First-principles data

Ba3Ag2Sn3 (Cmcm) was studied in r2SCAN, where its states at the Fermi level per eV per atom of its element (Ba 5d) equals 0.56, its states at the Fermi level per eV per atom of its element (Ag 4d) equals 0.075, its states at the Fermi level per eV per atom of its element (Sn 5s) equals 0.014 and its states at the Fermi level per eV per atom of its element (Sn 5p) equals 1.04. Within r²SCAN+rVV10, C6H8BKN4 (No. 36) is found to have a quadrupole coupling size (B) of 1.38 MHz and a highest NQR line (B) of 0.736 MHz. Within r2SCAN, GaIrSr3 (No. 59) is found to have a field gradient Vzz (Ga) of -6.51 ×10²¹ V/m², a field gradient's asymmetry (Ga) of 0.20, a quadrupole coupling size (Ga) of 26.9 MHz and a highest NQR line (Ga) of 13.6 MHz. Within r2SCAN, Mg7Rh2In2 (Immm) is found to have a nearest neighbours (Mg–Rh) of 2.67 Å, a nearest neighbours (Mg–Mg) of 2.83 Å and a nearest neighbours (Rh–In) of 2.87 Å. Within r²SCAN+rVV10, KSrLaCl6 (P-31c) is found to have an electrons per atom (filled shells, K 3p) of 6.0, a band centre from the valence band top (filled shells, K 3p) of -10.79 eV, an electrons per atom (filled shells, La 5d) of 1.5, an electrons per atom (filled shells, La 4f) of 0.2, a band centre from the valence band top (filled shells, La 4f) of -0.55 eV and an electrons per atom (filled shells, Cl 3p) of 5.6. Within r²SCAN+rVV10, InPtTe4 (No. 12) is found to have a shear modulus of 21.4 GPa, a Young's modulus of 56.2 GPa, a Poisson ratio of 0.32, a density of 8.19 g/cm³, a hydrostatic bulk modulus of 46.5 GPa and a universal anisotropy index of 2.3. Within r2SCAN, Zn3PtRh2 (No. 164) is found to have a plasma frequency of 6.03 eV, a rms Fermi velocity of 7.58 ×10⁵ m/s, a resistivity times mean free path of 11.1 ×10⁻¹⁶ Ω m², a lowest plasma frequency of 5.55 eV, a highest plasma frequency of 6.25 eV and a resistivity times mean free path along best axis of 10.4 ×10⁻¹⁶ Ω m². Y6NiPd (Pmc21) was studied in r2SCAN, where its resistivity times mean free path along worst axis equals 55.6 ×10⁻¹⁶ Ω m² and its spin polarisation of current equals -7 %.